DFT results

ωB97M-V//PBE0-D3(BJ) gives the gas-phase reaction V(NiPr2)4 → VH(NiPr2)3 + iPrN=CMe2 (remark: not checked against measurements) a ΔH‡ (298 K), one step of 202.5 kJ/mol, a Gibbs activation energy of the one-step reaction at 298 K and 1 bar of 205 kJ/mol, a Gibbs activation energy of the one-step reaction at 500 K and 1 bar of 206 kJ/mol and a Gibbs activation energy of the one-step reaction at 700 K and 1 bar of 207 kJ/mol.
DFT-r2SCAN predicts that fcc Rh(111) under a thin melt-quenched Ru layer (layer of 32 atoms per nm², mean of 2 samples, 100 Å² surface cell) (remark: a learned potential made the layer) has a d(Rh–Ru), mean over bonds between added atoms and substrate of 2.69 angstrom.
r²SCAN-D4/SMD//B3LYP-D4 predicts that F⁻ attack on a Si(OH)3-NHBH2 cluster representing SiBN with Si–N bond rupture in aqueous medium (3 further explicit waters, etchant at 1 mol/L, associative path) (remark: this method missed its lab check) has a Gibbs free energy of the reactant complex relative to the separated reactants at 25 °C of 0.3 kJ/mol, a first transition-state free energy referenced to the reactants at infinite separation (silicon–fluorine bond formation, 25 °C) of 33.5 kJ/mol, a ΔGIM relative to the sum of the isolated reactants (adduct intermediate, T = 25 °C) of 26.8 kJ/mol, a ΔG(TS2, Si–N cleavage + H transfer) vs. separated reactants at 25 °C of 84.0 kJ/mol and a product-complex free energy at 25 °C, referenced to the free reactants of -26.4 kJ/mol.
r²SCAN + spin-orbit coupling + Boltzmann transport with a constant relaxation time predicts that InPd2La2 (P4/mbm, no. 127) (r2SCAN structure) (remark: the same calculation in r2SCAN missed its lab check on Hall coefficients for a constant mean free path; the mean Hall coefficient's sign depends on the scattering that is assumed) has a normal Hall coefficient at 295 K (low field along a, negative for n-type conduction) of -1.48 ×10⁻¹⁰ m³/C, an ordinary weak-field Hall coefficient at 295 K with the field along the c axis (negative for electron-like carriers) of -0.931 ×10⁻¹⁰ m³/C and an ordinary ⟨RH⟩ (295 K, B → 0, orientation average) of -1.29 ×10⁻¹⁰ m³/C.
DFT-HSE06 gives an O vacancy holding one H in amorphous In-Ga-Zn oxide (In:Ga:Zn = 4:1:1) (Fermi level at the conduction band minimum, against ½O2 and ½H2) (remark: a learned potential made the glass; not checked against measurements) a SD of E_form over sites (charge state +1) of 0.35 eV.
PBEsol (partly with r²SCAN force constants) + T-matrix and Boltzmann transport predicts that B on Hf's site in monoclinic HfO2 (P21/c) (charge -1, B relaxed off the site, like an interstitial beside a vacancy, no free-carrier scattering, 1e20 defects/cm³, averaged over directions) (remark: the same calculation in r2SCAN missed its lab check on dopants that give free carriers; the defect's scattering is probably a little low; the host's anharmonic force constants fit less well than usual) has a lattice thermal conductivity at room temperature with defect scattering from force-constant changes only of 9.28 W/(m·K).
r²SCAN+rVV10 gives the reaction H(g) + Cl* → HCl(g) (abstraction by a radical) at a surface Si atom on Si(001)-(2×1)-Cl surface, one C atom located just below the surface reaction site (2.36 nm² cell) a R(H-Cl) in the transition-state geometry, new bond of 1.66 angstrom, a d(Si–Cl) at the TS (bond cleaved) of 2.22 angstrom and a lower bound on the imaginary frequency of the transition state of 682 1/cm.
transition-state theory on optB88-vdW//r²SCAN+rVV10 gives the reaction [C5H9O2]* + HfCp(NMe2)3 → NMe2* + [C5H9O2]Hf(C5H5)(NMe2)2 (HfCp(NMe2)3 = (cyclopentadienyl)tris(dimethylamido)hafnium) at a full inhibitor layer of pivalic acid (bound by tBuCOOH + OH* → C5H9O2* + H2O; 2.8 per nm²) on amorphous SiO2 with 4.1 OH per nm² (1.45 nm² cell, gas at 10 Pa) (remark: not checked against measurements; a spectator ligand has slipped on or left its metal; one patch of a glass that a learned potential made; the slab has a lower form; with estimated vibrations) a log10 of the first-order rate constant for reaction of the adsorbed species, in s⁻¹, at 250 °C of -14.0.